Computed values

c-[C(C(CH)(CH3))CCHC(CH3)(O)CHCH]* → c-[C(C(C)(CH3))CCHC(CH3)(O)CHCH]* + H* on Ru(10-11) by harmonic transition-state theory on RPBE//rev-vdW-DF2 -> log10 of the rate constant of the forward reaction in s⁻¹ at 200 °C 7.7, log10 of the rate constant of the forward reaction in s⁻¹ at 300 °C 8.7, log10 of the rate constant of the forward reaction in s⁻¹ at 400 °C 9.4, log10 of the reverse rate coefficient in s⁻¹ per surface site at 300 °C, for unit coverages of the reacting species 7.2
CH2CH(CH)O* → CH2CH(C)O* + H* on Rh(211) by harmonic transition-state theory on RPBE//rev-vdW-DF2 -> log10 of the rate constant of the forward reaction in s⁻¹ at 200 °C 9.7, log10 of the rate constant of the forward reaction in s⁻¹ at 300 °C 10.4, log10 of the rate constant of the forward reaction in s⁻¹ at 400 °C 10.9, log10 of the reverse rate coefficient in s⁻¹ per surface site at 300 °C, for unit coverages of the reacting species 3.5
the reaction MoCl2* → MoCl* + Cl* on Mo(110) precovered with 7.1 N per nm², 1.12 nm² cell by harmonic transition-state theory on RPBE//rev-vdW-DF2 (remark: the layer rearranges into a higher form than its reference, and a lower one may exist; the saddle has no imaginary mode on a rigid slab) -> log10 of the rate constant of the forward reaction in s⁻¹ at 200 °C 12.4, log10 of the rate constant of the forward reaction in s⁻¹ at 300 °C 12.4, log10 of the rate constant of the forward reaction in s⁻¹ at 400 °C 12.4, log10 of the reverse rate coefficient in s⁻¹ per surface site at 300 °C, for unit coverages of the reacting species 9.4
the reaction AlH3Cl* → AlH3* + Cl* on Ir(111) by harmonic transition-state theory on r2SCAN+rVV10//rev-vdW-DF2 (remark: the same calculation in rev-vdW-DF2 missed its lab check on barriers; a bond is so stretched that an adsorbate may be little more than its pieces; the barrier may be far too high, as the path may not begin at the reactant's lowest pose) -> log10 of the rate constant of the forward reaction in s⁻¹ at 200 °C -3.0, log10 of the rate constant of the forward reaction in s⁻¹ at 300 °C -0.3, log10 of the rate constant of the forward reaction in s⁻¹ at 400 °C 1.6, log10 of the reverse rate coefficient in s⁻¹ per surface site at 300 °C, for unit coverages of the reacting species 9.5
elementary step NH* + O* → OH* + N* on tetragonal MoSi2(112) with Si termination by harmonic transition-state theory on rev-vdW-DF2 (remark: this method missed its lab check on barriers) -> log10(kf/s⁻¹) at 200 °C, per site at unit coverages 7.0, log10(kf/s⁻¹) at 300 °C, per site at unit coverages 8.1, log10(kf/s⁻¹) at 400 °C, per site at unit coverages 8.9